{"formula": "Si-Al-Mg-Zr-O-N glass (cation ratio Si:Al:Mg:Zr = 61:15:13:11, N/(N+O) = 0.45)", "xc": "r2SCAN+rVV10", "remark": "a learned potential made the glass; this method failed its lab check; its conductivities tend to be low", "Allen-Feldman thermal conductivity (100 K) [W/(m K)]": 0.452, "Allen-Feldman thermal conductivity (150 K) [W/(m K)]": 0.685, "Allen-Feldman thermal conductivity (200 K) [W/(m K)]": 0.857, "Allen-Feldman thermal conductivity (250 K) [W/(m K)]": 0.983, "Allen-Feldman thermal conductivity (400 K) [W/(m K)]": 1.20, "Allen-Feldman thermal conductivity (500 K) [W/(m K)]": 1.28}
{"formula": "Zn-In-Ga-O glass (cation ratio Zn:In:Ga = 46:32:22)", "xc": "r2SCAN+rVV10", "remark": "a learned potential made the glass; this method failed its lab check; its conductivities tend to be low", "Allen-Feldman thermal conductivity (600 K) [W/(m K)]": 0.857}
{"formula": "TaYTiOx glass (Ta:Y:Ti = 59:35:6)", "xc": "r2SCAN+rVV10", "remark": "a learned potential made the glass; this method failed its lab check; its conductivities tend to be low", "Allen-Feldman thermal conductivity (600 K) [W/(m K)]": 0.905}
{"formula": "amorphous Si80Y14Mg6 oxynitride with 50% N", "xc": "r2SCAN+rVV10", "remark": "a learned potential made the glass; this method failed its lab check; its conductivities tend to be low", "Allen-Feldman thermal conductivity (600 K) [W/(m K)]": 1.24}
{"formula": "Ge–Te–Se glass (6 at.% Ge, 37 at.% Te and 57 at.% Se)", "xc": "r2SCAN+rVV10", "remark": "a learned potential made the glass; this method failed its lab check; its conductivities tend to be low", "Allen-Feldman thermal conductivity (100 K) [W/(m K)]": 0.130, "Allen-Feldman thermal conductivity (150 K) [W/(m K)]": 0.135, "Allen-Feldman thermal conductivity (200 K) [W/(m K)]": 0.136, "Allen-Feldman thermal conductivity (250 K) [W/(m K)]": 0.137, "Allen-Feldman thermal conductivity (400 K) [W/(m K)]": 0.138, "Allen-Feldman thermal conductivity (500 K) [W/(m K)]": 0.138}
{"formula": "hafnium zirconium silicon oxide glass (Hf0.55Zr0.29Si0.16O2)", "xc": "r2SCAN+rVV10", "remark": "a learned potential made the glass; this method failed its lab check; its conductivities tend to be low", "Allen-Feldman thermal conductivity (100 K) [W/(m K)]": 0.400, "Allen-Feldman thermal conductivity (150 K) [W/(m K)]": 0.560, "Allen-Feldman thermal conductivity (200 K) [W/(m K)]": 0.680, "Allen-Feldman thermal conductivity (250 K) [W/(m K)]": 0.766, "Allen-Feldman thermal conductivity (400 K) [W/(m K)]": 0.908, "Allen-Feldman thermal conductivity (500 K) [W/(m K)]": 0.952}
{"formula": "amorphous Si67H33 at 1.836 g/cm³", "xc": "r2SCAN+rVV10", "remark": "a learned potential made the glass; the alloy has partly unmixed; this method failed its lab check; its conductivities tend to be low", "Allen-Feldman thermal conductivity (600 K) [W/(m K)]": 0.510}
{"formula": "ZnGeWAlOx glass (Zn:Ge:W:Al = 50:28:17:5)", "xc": "r2SCAN+rVV10", "remark": "a learned potential made the glass; this method failed its lab check; its conductivities tend to be low", "Allen-Feldman thermal conductivity (100 K) [W/(m K)]": 0.379, "Allen-Feldman thermal conductivity (150 K) [W/(m K)]": 0.481, "Allen-Feldman thermal conductivity (200 K) [W/(m K)]": 0.544, "Allen-Feldman thermal conductivity (250 K) [W/(m K)]": 0.588, "Allen-Feldman thermal conductivity (400 K) [W/(m K)]": 0.660, "Allen-Feldman thermal conductivity (500 K) [W/(m K)]": 0.684}